Relaxed structures from a DFT study of randomly placed F atoms on Si sites in TiSi2 (Fddd); 6.2 per 100 lattice sites, or 9% of the Si sites

They can include metastable forms, forms that only their symmetry keeps from distorting, and reference structures, such as a clean host or a free molecule. Many lattices were held, and may come from another functional. Learned potentials proposed many of the starting structures, and made any amorphous part.

A periodic cell (13 F, 127 Si and 70 Ti atoms), relaxed in PBEsol with the lattice free:
210
Lattice="-4.7948 -12.2277 4.2874 4.7665 4.0824 12.8493 -11.9528 8.144 4.3033" pbc="T T T"
Si -1.17 -0.68 2.127
Si -3.586 0.689 2.148
Si -1.166 -3.375 2.172
Ti -3.571 -2.044 2.15
Si -2.37 -6.826 4.235
Si -7.186 -1.356 4.233
Si -2.274 -1.38 4.21
Ti 0.02 0.006 4.236
Si -2.345 1.339 4.218
Ti -7.15 4.054 4.248
Si -4.751 -10.858 4.3
Si -4.761 -5.413 4.29
Ti -7.205 -4.058 4.298
Ti -2.371 -4.055 4.304
Si -4.756 -2.728 4.316
Si -7.192 1.366 4.263
Si -4.782 2.731 4.301
Si -9.576 2.756 4.285
Si -9.6 5.434 4.266
Ti -4.732 -8.151 4.377
Ti -4.752 -0.011 4.362
F -3.767 -0.24 6.208
Ti -10.697 -2.126 6.322
Si -8.317 -0.668 6.297
Si -1.203 0.643 6.322
Si -8.512 4.745 6.258
Ti -5.984 -10.167 6.416
Si -8.394 -8.891 6.436
F -3.647 -8.349 6.401
Si -10.722 -7.41 6.411
Si -6.113 -7.387 6.407
Ti -3.587 -6.189 6.417
Si -5.927 -4.773 6.408
Si -1.205 -4.771 6.446
Si -3.586 -3.329 6.44
Ti -1.14 -2.09 6.426
Ti -5.993 -1.989 6.423
Si -13.173 -0.725 6.433
Si -10.765 0.68 6.383
Si -6.077 1.008 6.38
Ti -3.539 1.912 6.385
Ti -8.44 2.064 6.417
Si -1.23 3.356 6.419
Si -3.488 4.728 6.436
Ti -8.389 -6.093 6.47
Ti -13.13 2.023 6.456
Si -10.777 3.354 6.481
Ti -5.982 5.876 6.506
Ti -10.704 6.143 6.455
Si -8.263 7.377 6.53
Si -8.221 -3.438 6.635
Ti 1.05 1.983 6.606
Si -10.781 -4.87 6.667
F -6.208 4.094 7.359
Ti -2.523 -8.185 8.317
Si -12.062 -2.876 8.319
Si -9.38 -1.284 8.329
Ti -7.138 -0.021 8.441
Si -7.136 -5.41 8.549
Si -14.295 -1.373 8.53
Ti -2.478 -0.038 8.469
Si -9.638 1.201 8.491
Si -4.806 1.367 8.535
Si -2.458 2.716 8.542
Ti -7.173 -8.161 8.551
Si -9.565 -6.884 8.632
Si -4.82 -6.84 8.577
Si -2.399 -5.43 8.558
Ti -14.322 -4.099 8.619
Ti -4.79 -4.068 8.588
Si -2.419 -2.723 8.551
Si -4.753 -1.352 8.558
Si -0.02 -1.321 8.57
Ti -11.93 -0.11 8.557
F 0.077 1.782 8.59
Si -11.943 2.697 8.629
Ti 0.021 3.968 8.575
Ti -9.485 4.111 8.617
Ti -4.692 4.133 8.609
Si -11.906 5.401 8.573
Si -2.315 5.413 8.582
Si -9.645 7.023 8.622
Si -4.837 -9.524 8.685
Si -11.944 -5.456 8.703
Ti -9.586 -3.987 8.736
Si -7.12 -2.703 8.674
Si 2.442 2.825 8.692
Si -7.527 2.421 8.816
F -7.74 5.223 8.949
F -6.598 7.018 10.221
F -11.371 -1.021 10.279
F -10.187 -3.051 10.431
Si -5.892 -0.664 10.537
Si -1.178 -0.676 10.644
Ti -1.106 2.009 10.595
Si -3.552 -7.527 10.671
Ti -1.19 -6.187 10.684
Ti -5.952 -6.148 10.71
Si -8.254 -4.922 10.716
Si -3.571 -4.817 10.707
Si -1.212 -3.368 10.7
Si -15.53 -3.309 10.716
Ti -12.99 -2.09 10.657
Ti -3.614 -2.047 10.718
Ti 1.182 -2.022 10.707
Si -3.543 0.69 10.674
Si -13.131 0.855 10.674
Ti -5.946 1.986 10.706
Si -3.496 3.328 10.726
Si -10.746 4.733 10.725
Si -1.145 4.764 10.698
Ti -8.343 6.084 10.697
Ti -3.546 6.092 10.683
Si -8.501 9.01 10.746
Si -5.977 -3.368 10.764
Ti -8.504 -2.019 10.784
Si 1.307 0.68 10.847
Ti -10.717 1.876 10.772
Si 1.241 3.39 10.764
Si -10.824 7.443 10.771
Si -8.399 3.245 10.876
Si -5.77 4.592 10.867
F -9.392 0.02 11
F -7.699 -1.038 12.364
Si -9.529 -5.319 12.727
Si -2.398 -6.823 12.849
Si -4.774 -5.387 12.847
Si -2.349 -1.346 12.796
Ti -4.789 0.012 12.783
Si -2.357 1.332 12.817
Si -7.202 1.491 12.811
Si 0.004 2.74 12.847
Si -4.766 2.765 12.831
Si 0.018 5.405 12.846
Si -2.375 6.806 12.845
Si -0.029 -5.398 12.85
Ti -7.198 -4.062 12.875
Ti -2.404 -4.056 12.859
Si -4.855 -2.69 12.887
Si -0.01 -2.742 12.851
Si -14.396 -2.629 12.886
Si -11.922 -1.438 12.892
Ti -0.001 -0.001 12.864
Si -11.983 1.095 12.879
Si 2.423 1.359 12.899
Si -9.604 2.708 12.905
Ti -11.958 4.083 12.859
Ti -2.361 4.076 12.856
Ti 2.405 4.093 12.868
Ti -7.167 4.153 12.891
Si -9.586 5.426 12.871
Si -4.763 5.495 12.874
Ti -4.773 8.149 12.888
Ti -9.564 8.209 12.887
Si -7.125 9.324 12.902
Ti -12.005 -4.052 13.012
Ti -9.5 -0.091 12.96
Si -7.199 6.834 12.95
Si -9.702 -2.85 13.059
Si -3.455 -0.669 14.836
Si -6.14 0.686 14.768
Si -1.191 -7.415 15.015
Ti -3.578 -6.093 14.995
Si -5.976 -4.768 14.993
Si -1.195 -4.765 15.019
Si -8.422 -3.354 15.024
Si 1.169 -3.375 14.991
Si -3.604 -3.334 14.991
Ti -1.185 -2.02 15.001
Si 1.206 -0.691 15.007
Si -1.169 0.732 15.018
Si -10.645 0.851 15.025
Ti -3.587 2.001 14.959
Ti -8.362 2.057 15.007
Si -5.959 3.304 14.99
Si -10.792 3.397 15.018
Si -1.186 3.377 15.003
Si -8.392 4.781 15.015
Si -3.577 4.758 14.977
Ti -5.98 6.089 15.036
Ti -1.186 6.109 14.982
Si -8.366 7.433 15.035
Si -3.585 7.43 15
Si -5.969 8.819 15.039
Ti -5.967 -1.956 15.104
Ti -8.327 10.168 15.055
Ti -10.832 -1.834 15.157
Si -8.352 -0.682 15.216
F -12.683 -0.755 15.4
F -5.172 -1.175 16.802
Si -2.403 -5.382 17.138
Ti -4.789 -4.075 17.13
Si -2.486 -2.669 17.123
Si -9.54 1.381 17.146
Si -7.25 2.848 17.141
Ti -4.8 4.102 17.089
Si -7.21 5.425 17.133
Si -7.264 -2.843 17.183
Si -9.566 -1.347 17.244
Ti -11.925 -0.019 17.16
Ti -6.904 0.006 17.196
Ti -9.583 4.083 17.151
Si -9.576 6.814 17.17
Ti -7.185 8.146 17.176
Si -7.166 10.905 17.182
F -5.12 1.151 17.446
Si -8.417 0.612 19.191
Ti -8.359 -2.07 19.338
Si -10.765 -0.718 19.341
Ti -10.759 2.02 19.272

A periodic cell (13 F, 127 Si and 70 Ti atoms), relaxed in PBEsol with the lattice free:
210
Lattice="-4.7707 -12.2202 4.2848 4.773 4.0724 12.8539 -11.958 8.1606 4.2893" pbc="T T T"
Si -1.162 -0.658 2.142
Si -3.595 0.696 2.118
Si -1.155 -3.347 2.177
Ti -3.558 -2.016 2.167
Si -2.349 -6.818 4.24
Si -7.179 -1.359 4.227
Ti 0.044 0.051 4.249
Si -7.208 1.324 4.246
Si -2.447 1.39 4.177
Si -4.732 -10.859 4.298
Si -4.743 -5.419 4.3
Ti -7.17 -4.068 4.295
Ti -2.349 -4.042 4.314
Si -4.766 -2.833 4.255
Si -2.239 -1.365 4.262
Ti -4.829 -0.023 4.274
Si -9.578 2.772 4.27
Si -4.792 2.755 4.278
Ti -7.146 4.052 4.26
Si -9.597 5.453 4.256
Ti -4.711 -8.145 4.378
F -4.279 -0.682 6.048
Si -1.556 0.388 6.148
Ti -10.676 -2.092 6.311
Si -8.233 -0.589 6.281
Si -8.509 4.78 6.254
Ti -5.958 -10.141 6.42
Si -8.376 -8.856 6.415
F -3.66 -8.366 6.401
Si -10.703 -7.375 6.41
Si -6.102 -7.359 6.404
Ti -3.571 -6.2 6.426
Si -5.915 -4.768 6.427
Ti -5.895 -1.975 6.407
Si -13.156 -0.692 6.424
Si -10.736 0.705 6.376
Si -6.033 1.402 6.359
Ti -13.113 2.05 6.447
Ti -3.525 2.042 6.395
Ti -8.448 2.107 6.408
Si -1.238 3.427 6.414
Si -3.487 4.782 6.434
Ti -10.701 6.171 6.44
Ti -8.365 -6.06 6.464
Si -1.167 -4.788 6.453
Si -3.529 -3.412 6.454
Ti -1.108 -2.12 6.451
Si -10.776 3.391 6.473
Ti -5.974 5.926 6.502
Si -8.256 7.412 6.516
Si -8.208 -3.402 6.597
Ti 0.989 1.923 6.605
Si -10.747 -4.829 6.651
F -6.209 4.178 7.387
Ti -2.507 -8.183 8.325
Si -12.039 -2.847 8.309
Si -9.323 -1.252 8.302
Ti -7.083 0.022 8.42
Ti -7.168 -8.153 8.548
Si -14.276 -1.351 8.523
Ti -11.905 -0.088 8.545
Si -9.599 1.229 8.494
Si -4.713 1.288 8.519
F -0.059 1.65 8.452
Si -9.546 -6.848 8.625
Si -4.797 -6.845 8.588
Si -7.11 -5.386 8.555
Si -2.376 -5.427 8.561
Ti -14.299 -4.074 8.603
Ti -4.757 -4.036 8.586
Si -7.084 -2.68 8.646
Si -2.393 -2.684 8.564
Si 0.026 -1.375 8.6
Si -4.675 -1.298 8.566
Ti -2.317 0.043 8.573
Si -11.926 2.721 8.618
Si -2.447 2.783 8.568
Ti 0.018 3.959 8.568
Ti -9.473 4.126 8.607
Ti -4.674 4.137 8.603
Si -11.892 5.431 8.563
Si -2.307 5.425 8.584
Si -9.638 7.049 8.604
Si -4.844 -9.513 8.709
Si -11.915 -5.429 8.686
Ti -9.551 -3.951 8.727
Si 2.403 2.769 8.69
Si -7.475 2.465 8.769
F -7.743 5.255 8.952
F -6.6 7.051 10.224
F -11.348 -0.978 10.271
F -10.159 -3.01 10.413
Si -5.855 -0.661 10.536
Ti -12.961 -2.055 10.647
Ti -1.102 1.997 10.621
Si -3.519 -7.541 10.669
Ti -1.166 -6.186 10.686
Ti -5.927 -6.122 10.711
Si -8.227 -4.88 10.714
Si -3.546 -4.817 10.709
Si -1.185 -3.382 10.706
Si -15.505 -3.276 10.691
Ti -3.579 -2.038 10.732
Ti 1.218 -2.043 10.729
Si -1.13 -0.701 10.693
Si -3.517 0.686 10.703
Si -13.13 0.861 10.661
Ti -5.925 1.983 10.679
Si -3.506 3.333 10.73
Si 1.231 3.366 10.749
Si -10.722 4.745 10.725
Si -1.136 4.766 10.698
Ti -8.339 6.099 10.693
Ti -3.545 6.095 10.683
Si -8.52 9.023 10.734
Si -5.943 -3.343 10.76
Ti -8.466 -1.997 10.768
Si 1.302 0.679 10.827
Ti -10.708 1.88 10.762
Si -5.779 4.6 10.846
Si -10.807 7.427 10.756
Si -8.383 3.237 10.854
F -9.368 0.04 10.993
F -7.669 -1.032 12.352
Si -9.494 -5.294 12.727
Si -2.372 -6.852 12.848
Si -4.743 -5.389 12.85
Si -2.321 -1.356 12.818
Ti -4.766 -0.001 12.8
Si -2.342 1.329 12.823
Si -7.191 1.495 12.786
Si -4.763 2.749 12.825
Si 0.022 2.735 12.85
Ti -2.362 4.071 12.844
Si 0.02 5.405 12.836
Si -2.367 6.808 12.842
Si -0.003 -5.418 12.856
Ti -2.375 -4.069 12.864
Ti -7.164 -4.044 12.872
Si 0.018 -2.757 12.861
Si -4.813 -2.696 12.895
Si -14.371 -2.603 12.868
Si -11.881 -1.421 12.88
Ti -9.475 -0.082 12.949
Ti 0.031 -0.011 12.882
Si -11.971 1.104 12.872
Si 2.424 1.344 12.895
Si -9.586 2.717 12.893
Ti -11.934 4.08 12.858
Ti 2.41 4.081 12.865
Ti -7.156 4.15 12.878
Si -9.563 5.418 12.872
Si -4.763 5.488 12.863
Si -7.19 6.828 12.948
Ti -4.764 8.145 12.887
Ti -9.545 8.192 12.877
Si -7.12 9.312 12.896
Ti -11.98 -4.024 13.005
Si -9.667 -2.831 13.049
Si -6.148 0.684 14.748
Si -3.432 -0.686 14.856
Si -1.163 -7.418 15.011
Ti -3.545 -6.1 14.994
Si -5.944 -4.762 14.988
Si -1.163 -4.774 15.023
Si 1.197 -3.379 15
Si -8.397 -3.344 15.019
Si -3.574 -3.342 14.994
Ti -1.155 -2.03 15.007
Si 1.231 -0.694 15.02
Si -1.162 0.719 15.001
Si -10.635 0.849 15.014
Ti -3.583 1.985 14.961
Ti -8.348 2.061 14.999
Si -5.951 3.309 14.976
Si -10.771 3.396 15.015
Si -1.209 3.364 14.968
Si -8.367 4.783 15.011
Si -3.588 4.757 14.962
Ti -5.968 6.093 15.028
Ti -1.188 6.106 14.978
Si -8.353 7.441 15.035
Si -3.575 7.429 15.003
Si -5.957 8.822 15.033
Ti -8.317 10.175 15.04
Ti -5.942 -1.946 15.106
Ti -10.808 -1.834 15.151
Si -8.335 -0.679 15.205
F -12.672 -0.787 15.397
F -5.167 -1.14 16.802
Si -2.371 -5.38 17.137
Ti -4.765 -4.069 17.127
Si -2.469 -2.672 17.118
Ti -11.918 -0.03 17.147
Si -9.531 1.389 17.136
Si -7.251 2.867 17.133
Ti -9.564 4.094 17.147
Ti -4.786 4.079 17.088
Si -7.19 5.439 17.132
Si -7.236 -2.833 17.182
Si -9.539 -1.335 17.235
Ti -6.898 0.023 17.188
Si -9.556 6.83 17.171
Ti -7.175 8.16 17.174
Si -7.164 10.91 17.17
F -5.143 1.23 17.4
Si -8.394 0.633 19.187
Ti -8.329 -2.05 19.331
Si -10.742 -0.705 19.331
Ti -10.733 2.035 19.266

A periodic cell (13 F, 127 Si and 70 Ti atoms), relaxed in PBEsol with the lattice free:
210
Lattice="-11.9633 -4.0602 -0.0074 2.411 -12.2187 8.5337 -2.3919 8.141 12.7884" pbc="T T T"
F -4.677 -1.74 0.152
Ti -3.653 -2.026 1.91
Ti -10.758 -6.081 2.125
Si -6.053 -3.402 2.118
Si -1.172 -3.42 2.112
Ti -8.405 -2.029 2.133
Si -1.184 -0.704 2.079
Si -6.179 -0.64 2.144
Si -8.389 -4.769 2.172
Si -10.754 -3.344 2.151
F -2.213 -6.472 3.959
Ti -2.394 -4.243 4.136
Si -4.764 -2.774 4.125
Si -2.428 -1.516 4.135
Ti -4.801 -0.051 4.115
Ti -11.977 -4.09 4.228
Si -0.025 -2.734 4.22
Si -12.012 -1.318 4.24
Si -2.414 1.3 4.247
Ti -9.587 -8.117 4.279
Si -9.598 -5.369 4.298
Si -4.817 -5.332 4.276
Si 0.144 -5.328 4.253
Ti -7.194 -4.05 4.28
Si -9.6 -2.708 4.291
Si -7.201 -1.351 4.275
Si -7.281 -6.699 4.36
Si -3.497 -8.645 6.127
Si -3.428 -0.539 6.131
Si -5.994 0.786 6.165
Si -10.929 -7.478 6.284
Ti -1.248 -2.036 6.332
Si -8.374 -11.517 6.394
Ti -10.814 -10.197 6.413
Ti -5.945 -10.139 6.429
Ti -1.266 -10.073 6.363
Si 1.216 -8.898 6.4
Ti -3.629 -6.082 6.417
Si -6.107 -4.945 6.365
Si -10.865 -4.756 6.378
Si -1.303 -4.784 6.378
Si -8.441 -3.396 6.398
Ti -5.902 -2.015 6.422
Ti -10.762 -1.921 6.399
F -10.798 0.208 6.386
Si -1.15 0.73 6.363
Ti -3.593 2.045 6.363
Si -1.318 3.334 6.394
Si -8.542 -8.789 6.55
Si -5.964 -7.46 6.454
Si -1.178 -7.386 6.494
Ti -8.491 -6.154 6.531
Si -8.247 -0.69 6.462
F -4.184 -3.047 6.881
F -5.131 -1.134 8.135
Ti 0.2 -12.176 8.404
Ti -11.862 -0.003 8.416
Ti -2.452 -0.006 8.407
Si -7.173 -13.509 8.531
Ti -9.566 -12.185 8.521
Ti -4.859 -12.066 8.501
Si -2.233 -11.059 8.48
Si -7.265 -10.855 8.521
F -4.628 -9.903 8.505
Si 0.048 -9.506 8.48
Ti -2.424 -8.255 8.495
Si -4.772 -6.874 8.541
F -9.635 -6.34 8.505
Si -2.416 -5.425 8.536
Ti -9.556 -4.196 8.521
Ti -4.793 -4.111 8.462
Ti -0.069 -4.056 8.522
Si -7.242 -2.857 8.512
Si -11.932 -2.757 8.496
Si -0.13 -1.248 8.509
Ti -6.862 -0.002 8.533
Ti -4.756 4.049 8.503
Si -9.472 -14.923 8.629
Si -9.643 -9.452 8.572
Ti -7.221 -8.132 8.592
Si -0.026 -6.814 8.553
Si -7.104 -5.409 8.56
Si -9.499 -1.343 8.553
Si -9.466 1.348 8.566
Si -2.41 2.701 8.554
Si -7.165 2.939 8.594
Si -2.28 -2.612 8.679
F -5.107 1.165 8.865
Ti -3.645 -10.197 10.482
Si -1.121 -11.557 10.575
Si -1.18 -8.868 10.608
Si -3.583 -7.47 10.635
Si 1.179 -7.438 10.646
Ti -10.631 -6.116 10.566
Si -3.581 -4.754 10.638
Si -5.928 -3.328 10.607
Si -13.11 0.666 10.601
Si -8.321 0.653 10.633
Ti -5.896 1.892 10.61
Si -8.373 -12.905 10.681
Si -6.084 -11.509 10.69
Ti 1.202 -10.191 10.674
Ti -8.385 -10.14 10.667
Si -10.768 -8.797 10.658
Ti -5.949 -6.135 10.672
Ti -1.2 -6.08 10.653
Si -8.303 -4.796 10.689
Si -10.573 -3.312 10.652
Si -1.167 -3.328 10.697
Ti -8.327 -2.039 10.653
Ti -3.602 -1.997 10.715
Si -10.725 -0.709 10.669
Ti -1.15 1.918 10.671
Ti -10.686 2.002 10.674
Si -8.418 3.232 10.708
Si -3.631 3.423 10.673
Si -6.026 -8.824 10.754
Si -8.338 -7.445 10.782
Si -6.017 -0.823 10.842
Si -3.431 0.631 10.819
F -0.95 -0.259 10.973
F -6.5 5.143 10.977
Si -9.646 -10.87 12.701
Si -4.802 -10.856 12.706
Si -2.4 -9.505 12.703
Ti -7.145 4.257 12.698
Si -9.61 5.442 12.747
Si -7.173 -9.507 12.847
Ti -4.758 -8.15 12.807
Ti -0.022 -8.166 12.761
Si -7.163 -6.807 12.814
Si -2.381 -6.834 12.763
Si -9.55 -5.406 12.8
Si -4.774 -5.402 12.768
Si -0.01 -5.389 12.793
Ti -11.946 -4.059 12.755
Ti -7.146 -4.052 12.786
Ti -2.382 -4.056 12.78
Si -9.494 -2.706 12.836
Si -4.794 -2.732 12.809
Si 0.054 -2.721 12.777
Si -11.921 -1.358 12.786
Si -7.186 -1.316 12.823
Si -11.952 1.339 12.762
Si -7.16 1.349 12.767
Si -9.56 2.739 12.847
Si -4.775 2.772 12.757
Ti -11.902 4.105 12.81
Ti -2.32 4.059 12.769
Si -4.49 5.421 12.773
Si -2.278 6.848 12.769
Ti -7.231 -12.184 12.936
Ti -9.564 -8.169 12.851
Si -2.461 -1.38 12.905
Ti -9.506 -0.019 12.881
Ti -4.763 0.02 12.851
Si -2.362 1.382 12.895
Si -6.063 3.397 14.794
Ti -10.769 -10.17 14.907
Si -8.317 -8.892 14.941
Si -3.526 -8.868 14.916
Si -5.973 -7.459 14.899
Si -1.191 -7.411 14.904
Ti -8.357 -6.119 14.946
Ti -3.565 -6.105 14.86
Si -10.727 -4.772 14.926
Si -5.984 -4.794 14.915
Si -1.182 -4.768 14.925
Si -8.351 -3.392 14.922
Si -3.576 -3.362 14.906
Ti -5.972 -2.052 14.927
Ti -10.73 -1.975 14.922
Ti -1.158 -2.036 14.949
Si -13.119 -0.686 14.9
Si -6.05 0.659 14.871
Si -10.888 0.761 14.931
Ti -5.88 -10.162 14.963
Si -10.741 -7.438 14.959
Si -3.569 -0.688 14.973
Si -1.137 0.688 14.958
Ti -8.394 1.908 14.977
Ti -3.646 2.034 14.978
F -8.562 -0.328 15.051
Si -4.803 -6.783 16.914
Ti -7.477 -0.175 16.937
Si -9.449 -9.553 17.01
Si 0.057 -6.848 17.038
Si -2.399 -5.505 16.999
Ti -4.775 -4.079 17.01
Si -2.457 -2.69 17.016
Si -4.788 -1.342 16.985
Ti -7.121 -8.152 17.068
Si -9.535 -6.836 17.074
Si -11.924 -5.379 17.073
Si -7.158 -5.425 17.081
Ti 0.012 -4.096 17.129
Ti -9.535 -4.043 17.066
Si -7.043 -2.853 17.079
Si -11.866 -2.681 17.068
Ti -2.342 0.038 17.089
F -9.121 -1.349 17.337
Si -3.393 -4.553 18.994
F -0.868 -3.752 18.989
Ti -1.046 -5.97 19.125
Si -10.519 -8.955 19.164
Si -8.324 -7.457 19.175
Ti -10.748 -6.175 19.192
Ti -5.866 -6.155 19.206
Si -8.375 -4.75 19.202
Si -5.869 -3.467 19.194

A periodic cell (13 F, 127 Si and 70 Ti atoms), relaxed in PBEsol with the lattice free:
210
Lattice="-11.9654 -4.0473 -0.0062 2.423 -12.2166 8.548 -2.4008 8.136 12.8038" pbc="T T T"
F -4.651 -1.724 0.108
Ti -3.653 -2.021 1.914
Ti -10.764 -6.071 2.125
Si -6.044 -3.378 2.112
Si -1.174 -3.425 2.111
Ti -8.413 -2.016 2.131
Si -1.185 -0.713 2.115
Si -6.161 -0.646 2.148
Si -8.39 -4.755 2.173
Si -10.758 -3.338 2.165
F -2.22 -6.471 3.945
Ti -2.393 -4.25 4.136
Si -4.765 -2.774 4.129
Si -2.433 -1.523 4.149
Ti -4.805 -0.049 4.143
Ti -11.974 -4.086 4.248
Si -0.029 -2.743 4.225
Ti -9.589 -8.115 4.283
Si -9.6 -5.368 4.301
Si -4.815 -5.328 4.276
Si 0.135 -5.332 4.261
Ti -7.19 -4.04 4.279
Si -9.6 -2.705 4.299
Si -12.014 -1.311 4.251
Si -7.205 -1.347 4.276
Si -2.411 1.292 4.27
Si -7.281 -6.683 4.356
Si -3.562 -8.694 6.153
Si -3.422 -0.55 6.151
Si -6.007 0.785 6.185
Ti -6.042 -10.13 6.287
Si -10.928 -7.471 6.295
Ti -1.246 -2.046 6.341
Si -8.379 -11.505 6.405
Ti -10.837 -10.187 6.431
Ti -1.267 -10.076 6.394
Si 1.198 -8.866 6.432
Ti -3.632 -6.094 6.417
Si -6.111 -4.959 6.367
Si -10.861 -4.759 6.391
Si -1.309 -4.8 6.382
Si -8.434 -3.39 6.404
Ti -5.907 -2.015 6.43
Ti -10.765 -1.918 6.41
F -10.814 0.214 6.398
Si -1.152 0.719 6.378
Ti -3.601 2.031 6.392
Si -1.324 3.317 6.406
Si -5.958 -7.482 6.451
Si -1.22 -7.409 6.524
Ti -8.494 -6.156 6.532
Si -8.252 -0.69 6.467
Si -8.554 -8.795 6.564
F -4.191 -3.054 6.88
F -5.13 -1.135 8.143
Ti -11.865 -0.002 8.426
Ti -2.443 -0.015 8.426
Si -7.173 -13.483 8.534
Ti -9.562 -12.171 8.539
Ti 0.172 -12.217 8.494
Ti -4.852 -12.029 8.528
Si -2.217 -11.149 8.498
Si -7.193 -10.797 8.512
Si 0.053 -9.537 8.512
Ti -2.492 -8.336 8.531
Si -4.777 -6.843 8.541
F -9.628 -6.338 8.515
Si -2.408 -5.441 8.542
Ti -9.555 -4.194 8.531
Ti -4.79 -4.103 8.472
Ti -0.077 -4.075 8.531
Si -7.241 -2.857 8.522
Si -11.936 -2.759 8.511
Si -0.128 -1.268 8.517
Ti -6.861 0.001 8.546
Ti -4.762 4.075 8.523
Si -9.653 -9.447 8.584
Ti -7.224 -8.113 8.597
Si -0.032 -6.836 8.571
Si -7.103 -5.396 8.567
Si -9.499 -1.336 8.563
Si -9.463 1.353 8.576
Si -2.422 2.698 8.574
Si -7.168 2.951 8.607
Si -9.475 -14.912 8.665
Si -2.284 -2.625 8.691
F -4.341 -9.677 8.772
F -5.108 1.168 8.876
Si -1.112 -11.551 10.623
Ti -3.581 -10.201 10.58
Si -1.182 -8.874 10.633
Ti -10.634 -6.108 10.582
Si -5.928 -3.324 10.625
Si -13.112 0.665 10.61
Si -8.319 0.659 10.647
Ti -5.899 1.898 10.619
Ti -3.451 6.247 10.61
Si -8.366 -12.892 10.696
Si -6.073 -11.497 10.707
Ti 1.208 -10.195 10.705
Ti -8.383 -10.135 10.674
Si -10.772 -8.788 10.673
Si -3.563 -7.423 10.682
Si 1.181 -7.442 10.662
Ti -5.948 -6.148 10.681
Ti -1.195 -6.081 10.676
Si -8.305 -4.793 10.703
Si -3.579 -4.77 10.651
Si -10.576 -3.307 10.663
Si -1.167 -3.338 10.712
Ti -8.326 -2.034 10.662
Ti -3.595 -2.009 10.732
Si -10.728 -0.706 10.683
Ti -1.151 1.912 10.684
Ti -10.681 2.001 10.687
Si -8.422 3.249 10.72
Si -3.637 3.435 10.688
Si -6.056 -8.822 10.787
Si -8.346 -7.437 10.795
Si -6.007 -0.816 10.848
Si -3.435 0.625 10.828
F -0.948 -0.262 10.987
F -6.509 5.157 10.966
Si -9.64 -10.863 12.714
Si -4.807 -10.863 12.746
Ti -7.144 4.27 12.705
Si -2.376 -9.503 12.765
Ti -4.752 -8.157 12.827
Ti -0.01 -8.166 12.785
Si -7.163 -6.806 12.831
Si -2.368 -6.832 12.795
Si -9.555 -5.398 12.817
Si -4.775 -5.406 12.791
Si -0.004 -5.397 12.812
Ti -2.383 -4.059 12.804
Ti -11.947 -4.05 12.777
Ti -7.148 -4.049 12.804
Si -9.503 -2.698 12.848
Si -4.789 -2.735 12.825
Si 0.049 -2.727 12.795
Si -11.925 -1.348 12.804
Si -7.182 -1.314 12.829
Si -11.965 1.357 12.775
Si -7.158 1.358 12.778
Si -4.779 2.773 12.768
Ti -11.914 4.117 12.827
Ti -2.321 4.057 12.784
Si -4.496 5.401 12.784
Si -9.619 5.468 12.763
Si -2.306 6.882 12.785
Si -7.182 -9.516 12.877
Ti -9.563 -8.163 12.864
Si -2.452 -1.377 12.927
Ti -9.509 -0.006 12.894
Ti -4.761 0.018 12.868
Si -2.361 1.371 12.905
Si -9.565 2.753 12.861
Ti -7.223 -12.183 12.956
Si -6.073 3.398 14.805
Ti -10.757 -10.161 14.926
Si -3.521 -8.866 14.95
Si -5.968 -7.452 14.921
Si -1.178 -7.421 14.931
Ti -3.56 -6.103 14.891
Si -10.729 -4.764 14.945
Si -5.984 -4.793 14.942
Si -1.172 -4.767 14.939
Si -8.355 -3.379 14.932
Si -3.59 -3.37 14.943
Ti -10.74 -1.968 14.948
Ti -5.963 -2.05 14.932
Si -13.134 -0.684 14.92
Si -6.057 0.659 14.883
Si -10.907 0.774 14.945
Ti -5.873 -10.157 14.99
Si -8.311 -8.875 14.961
Si -10.728 -7.425 14.962
Ti -8.356 -6.109 14.966
Ti -1.163 -2.053 14.983
Si -3.574 -0.707 14.995
F -8.583 -0.295 15.021
Si -1.154 0.677 14.979
Ti -8.402 1.921 14.985
Ti -3.648 2.026 14.987
Si -4.813 -6.769 16.947
Ti -7.501 -0.173 16.92
Si -9.435 -9.543 17.034
Si -2.36 -5.491 17.021
Si -4.808 -1.336 17.023
Ti -7.118 -8.142 17.094
Si -9.531 -6.833 17.1
Si 0.067 -6.847 17.057
Si -7.165 -5.417 17.112
Si -11.924 -5.316 17.081
Ti -4.795 -4.077 17.067
Ti 0.058 -4.088 17.117
Ti -9.545 -4.033 17.081
Si -7.069 -2.843 17.051
Si -11.904 -2.686 17.091
Si -2.478 -2.702 17.061
Ti -2.36 0.015 17.127
F -9.203 -1.311 17.249
F -0.613 -3.491 18.928
Si -3.255 -4.476 18.989
Si -10.498 -8.992 19.203
Si -8.32 -7.451 19.205
Ti -10.79 -6.199 19.21
Si -8.387 -4.743 19.226
Si -5.954 -3.358 19.225
Ti -5.846 -6.099 19.25
